DFT results

- GaN (space group P6₃mc), H_N at an a-type edge threading dislocation, Burgers vector 1/3⟨11-20⟩, line along [0001], glide plane (1-100), core structure: 8 ring, one defect per 10.4 Å of line: HSE06 on r2SCAN geometries (remark: the same calculation in r2SCAN missed its lab check in Si; the clean core has a lower form, which was corrected for; the core shifts or is rebuilt, so it depends on the defects' spacing) binding energy to the dislocation (positive if they attract, Fermi level at mid-gap, charge 0 at the core and +2 in the bulk) 3.17 eV, binding energy to the dislocation (positive if they attract, charge +2) 2.68 eV, binding energy to the dislocation (positive if they attract, charge 0) 4.51 eV
- Ag (space group Fm-3m), S interstitial at the 1/2⟨110⟩ edge dislocation, 1/2⟨110⟩(111) slip system, dislocation line along ⟨112⟩, one defect every 9.9 Å along the dislocation: PBEsol (remark: the same calculation in r2SCAN missed its lab check) binding energy to the dislocation (positive if they attract) 1.19 eV
- InP (space group F-43m), In_P at the P core of the 30° Shockley partial dislocation, Burgers vector 1/6⟨112⟩, line along ⟨110⟩, glide plane (111), core structure: glide set, with its core atoms paired along the line, one defect per 16.7 Å of line: r2SCAN (remark: this method missed its lab check in Si) binding energy to the dislocation (positive if they attract, Fermi level 0.49 eV above the valence band) 1.50 eV, binding energy to the dislocation (positive if they attract, Fermi level 0.99 eV above the valence band) 1.46 eV
- AlN (space group P6₃mc), C_N at a perfect a-type screw dislocation in the basal plane, Burgers vector 1/3⟨11-20⟩, line along ⟨11-20⟩, core structure: shuffle set, in the middle of a six-membered ring, one defect per 12.4 Å of line: HSE06 on r2SCAN geometries (remark: the same calculation in r2SCAN missed its lab check in Si) binding energy to the dislocation (positive if they attract, Fermi level 0.27 eV above the valence band) 4.56 eV, binding energy to the dislocation (positive if they attract, Fermi level 5.28 eV above the valence band) 0.76 eV
- CSi (space group P6₃mc), chromium on the silicon sublattice at the Si core of a vacancy-type Frank partial, 4H polytype, b = 1/4[0001], line direction ⟨11-20⟩, fault plane (0001), lowest-energy core found, one defect every 12.3 Å along the line: HSE06 on r2SCAN geometries (remark: the same calculation in r2SCAN missed its lab check in Si) binding energy to the dislocation (positive if they attract, Fermi level 0.59 eV above the valence band) 1.19 eV, binding energy to the dislocation (positive if they attract, Fermi level 2.27 eV above the valence band) 2.04 eV
- C (space group Fd-3m), boron interstitial at the 90° Shockley partial, Burgers vector 1/6⟨112⟩, line along ⟨110⟩, glide plane (111), core structure: glide set, with the double-period reconstruction, one defect per 10.1 Å of line: HSE06 on r2SCAN geometries (remark: the same calculation in r2SCAN missed its lab check in Si) binding energy to the dislocation (positive if they attract, Fermi level at mid-gap, charge 0 at the core and -1 in the bulk) 7.16 eV, binding energy to the dislocation (positive if they attract, charge +1) 7.25 eV, binding energy to the dislocation (positive if they attract, charge 0) 7.30 eV
- Nb (space group Im-3m), Sb on Nb's site at the 1/2⟨111⟩ edge dislocation, Burgers vector 1/2⟨111⟩, line along ⟨112⟩, glide plane (110), one defect per 8.0 Å of line: RPBE on PBEsol geometries (remark: the same calculation in r2SCAN missed its lab check in other metals) binding energy to the dislocation (positive if they attract) 0.10 eV
- AsGa (space group F-43m), vacancy on the Ga sublattice at the As core of the vacancy-type Frank partial, Burgers vector b = 1/3⟨111⟩, dislocation line ∥ ⟨110⟩, stacking fault plane (111), most stable core found, defect spacing along the line 16.0 Å: r2SCAN (remark: this method missed its lab check in Si; includes the potential of a charged line, which depends on the cell; may include the metastable core's own relaxation) binding energy to the dislocation (positive if they attract, Fermi level 0.09 eV above the valence band) 2.82 eV, binding energy to the dislocation (positive if they attract, Fermi level 0.85 eV above the valence band) 1.89 eV